Computed values

zirconium nitride (Zr3N2) (space group Immm); HSE12s; atomic volume 14.4 Å³/atom
MoPt2Si2Ge, (010) film, about 9 Å thick (on the ordered crystal's own axes), with Sn for the outermost Si; r²SCAN; work function 4.56 eV
laurionite-type BaClHO (010), 7.1 Å slab; vdW-DF-cx (remark: doubtful: it includes the strain energy of another functional's geometry); surface energy γ 0.47 J m-2
MgY2Sn9 intermetallic (space group P4/mmm), point defect Lu_Y, 1-in-4 replacement; r²SCAN; density of states within about 0.4 eV of the Fermi energy 0.435 states/eV per atom
RuPtNi2 intermetallic (space group P4/mmm), (110) slab, 9.3 Å slab; PET-OMat-S (machine-learned potential); surface energy γ 2.33 J m-2
silver gold indium oxide (AgAu3In4O8) (space group R-3m); HSE; electron effective mass m* 0.46 m_0
Co2Pd3Ni intermetallic (space group Cm); GGA-PBEsol; density of states within about 0.4 eV of the Fermi energy 1.183 states/eV per atom; spin polarisation in the vicinity of the Fermi level -64.19 %; maximum local spin moment 1.945 μB
CuAlSe2 (space group R3m), (11-20) surface, 11.9 Å film; r²SCAN+rVV10; ionization energy 4.96 eV
CsCl-type LaTl (space group Pm-3m), (110) surface, 8.3 Å film; r²SCAN+SOC (remark: doubtful: it includes the strain energy of another functional's geometry); surface energy γ 0.81 J m-2
tantalum ruthenium silicide (TaRuSi) (space group Pnma), point defect V_Ta⁰, supercell size: 24 atoms, reference: pure elements; PET-OMAD-S (machine-learned potential); energy of formation 3.57 eV
scandium gallium aluminum nitride (Sc3Ga2Al3N8) (space group P3m1); r²SCAN+rVV10; computed maximum gap around the Fermi energy 3.081 eV; computed HOMO-LUMO energy gap ΔE_HL 3.081 eV
AsCsF4 (100) (space group C2), 19.0 Å slab; HSEsol+SOC; ionization energy 7.72 eV
wolframite InTaO4 (space group P2/c), Pt substituting for In, 25% Pt; HSE; cell parameter a 4.809 angstrom; b 5.805 angstrom; c 5.146 angstrom; avg. dopant–NN distance (6 neighbors) 2.120 angstrom; relative change in volume per atom -0.816 %
cadmium mercury zinc sulfide (Cd4Hg3ZnS8) (space group Pm), point defect V_S⁰ (site 7 of 8), supercell size: 32 atoms, reference: pure elements; LDA (remark: doubtful: it includes the strain energy of another functional's geometry); energy of formation 3.25 eV
Y2Sc2In2O (space group I4/mmm), W substituting for Sc, 10% W; r²SCAN; cell parameter a 4.409 angstrom; c 16.00 angstrom; avg. dopant–NN distance (2 neighbors) 2.212 angstrom; relative change in volume per atom -1.118 %
cobalt chromium sulfide (Co2CrS4) (space group P-42m); vdW-DF-C09; computed electronic band gap 0.00 eV